{"compound": "TiRu3Be8", "space_group": "P3m1", "method": "r2SCAN", "absorption cross section per particle volume (C_abs/V) for a small sphere immersed in water, 400 to 700 nm [μm²/μm³]": 10, "absorption cross section per particle volume (C_abs/V) for a small sphere immersed in water, 700 to 1350 nm [μm²/μm³]": 4.1}
{"compound": "Sc4BiAsTe2", "space_group": "P2/m", "method": "r2SCAN", "optical reflectivity R at 450 nm [%]": 35, "optical reflectivity R at 550 nm [%]": 34, "optical reflectivity R at 633 nm [%]": 35, "optical reflectivity R at 650 nm [%]": 35}
{"compound": "orthorhombic Tl2SeS2", "space_group": "Cmc21", "method": "HSE06", "calculated bandgap energy [eV]": 1.21}
{"compound": "monoclinic ScRe2O6", "space_group": "P21/c", "method": "r2SCAN", "imaginary part of the interband dielectric function at 0.5 eV": 17, "imaginary part of the interband dielectric function at 0.75 eV": 13, "imaginary part of the interband dielectric function at 1 eV": 14, "imaginary part of the interband dielectric function at 1.25 eV": 12, "imaginary part of the interband dielectric function at 1.5 eV": 10, "imaginary part of the interband dielectric function at 2 eV": 6.2}